Simulation summary

Crystal & Symmetry & Functional & Mean atomic volume [Å³/atom] \\
\hline
InGa$_5$As$_3$Sb$_3$ & Cm, No. 8 & PET-OMat-S (machine-learned potential) & 28 \\